Calculated properties

According to HSE, ordered Cd0.2Hg0.8S0.4Se0.6 in #44 has a m_e* of 0.03 m_0. At the HSE06+D3(BJ) level, Ga4TeSe2S in Pm shows a computed min. direct gap of 1.432 eV, a hole eff. mass (directional harmonic avg.) of 0.296 m_0, a Hill shear modulus of 22.09 GPa, a Hill-averaged Young's modulus of 54.92 GPa and a VRH Poisson's ratio of 0.243. At the r²SCAN level, Ni3C in #167 (-1% biaxial strain in the (10-10) plane) (remark: without LO-TO splitting) shows a maximum zone-center phonon frequency (no LO-TO splitting) of 698 cm⁻¹. According to r²SCAN, ZrGaInAl in #47 has an e-ph coupling constant of 0.634 and a mean free path of electrons at 300 K of 6.437 nm. According to r²SCAN, TaMo in Cmme has a resistivity ρ at 300 K of 8 uOhm cm. According to r²SCAN, HfPdCuGe2 in #119 has a D(E) averaged from about 0.2 eV below to about 0.2 eV above E_F of 0.245 states/eV per atom. According to HSE06+D3(BJ), In2Si4O11 in P-1 has an E_f of -2.4 eV/atom. At the GGA-PBEsol level, KCaI2Br in P1 shows a Hill shear modulus of 4.17 GPa, a Hill-averaged Young's modulus of 11.36 GPa, a largest normal-mode wavenumber at the simulation cell's Brillouin-zone center of 202.6 cm⁻¹, an excess enthalpy over a mechanical mixture of R-3 KCaBr3 and R-3 KCaI3 of 5.880 meV atom⁻¹, a VRH Poisson's ratio of 0.364 and a polycrystalline longitudinal elastic wave velocity v_l of 2.405 km s⁻¹. At the r2SCAN-L level, Ta2Se in #129 (+2.4% uniaxial strain along [100]) shows a D(E) averaged from about 0.2 eV below to about 0.2 eV above E_F of 0.577 states/eV per atom. At the r²SCAN level, Ba4Zn in #139 shows a C33 of 18.53 GPa, a C44 of 6.15 GPa, a VRH Poisson's ratio of 0.247, a polycrystalline longitudinal elastic wave velocity v_l of 2.275 km s⁻¹, a transverse acoustic velocity v_T in polycrystalline form of 1.319 km s⁻¹ and a Debye temperature derived from elastic moduli of 116.3 K. According to r2SCAN+rVV10, ordered LiGaS1.5Se0.5 in #5 has a hole eff. mass (directional harmonic avg.) of 0.602 m_0. According to r²SCAN, Li3BrICl in #9 (+1.5% biaxial strain in the (100) plane, other dimensions held) has a lowest optical-branch frequency at the BZ center (negative for an imaginary mode) of 38.81 cm⁻¹, an average electronic part of the relative permittivity of 2.719 and a zero-frequency electronic refractive index (directional average) of 1.649. At the r²SCAN level, Ga4Al2AsP5 in #8 (remark: doubtful) shows a m_e* of 0.33 m_0. According to RS-DDH, PbMnF6 in #166 has a magnetic moment of 0.4 μB/atom. At the rMGGAC level, Hg3Se2Te in #44 (remark: doubtful: the gap is so narrow that the bands may be inverted) shows a m_e* of 0.03 m_0. According to GGA-PBEsol, Y2AlAg in Fm-3m has an E_f of -0.4 eV/atom.